Computed values

| Compound | Symmetry | Case | Method | Result | lab value |
|---|---|---|---|---|---|
| monoclinic In3Al3P5Sb | Cm | - | DFT-PBEsol | polycrystalline longitudinal sound velocity 5.347 km/s; transverse acoustic velocity v_T in polycrystalline form 2.914 km/s; Debye temperature (elastic) 334.9 K | - |
| rhombohedral CaMnF6 | R-3m | on the lattice of SrMnF6 | PBEsol+SOC | largest atomic spin magnetic moment 2.687 μ_B; maximum absolute site-resolved orbital moment m_orb 0.021 μ_B | - |
| cubic IrPSe | P2_13 | - | DFT (LDA) | bulk modulus B 203 GPa | - |
| hexagonal CdS | - | -1% uniaxial strain along [0001] | DFT-HSE06 | theoretical band gap E_g 2.24 eV | unstrained CdS (hexagonal, P63mc): band gap 2.42 eV |
| tetragonal AgCuScAlS4 | I-4 | - | DFT-PBEsol | theoretical band gap E_g 1.54 eV | - |
| tetragonal BaCu2S2 | I4_1/amd | -3% biaxial strain in the (001) plane, other dimensions held | DFT-r2SCAN | avg. NN distance r_NN 2.327 Å; shortest Cu–neighbor distance in the first coordination shell 2.133 Å; d_max from Cu to its first coordination shell 2.133 Å | - |
| rhombohedral KRb3BeP2 | R3m | - | DFT-r2SCAN | E_form -0.49 eV atom⁻¹ | - |
| tetragonal Cu2YGaSe4 | I-42m | - | DFT-r2SCAN | directionally averaged hole effective mass (harmonic mean) 0.709 m_0 | - |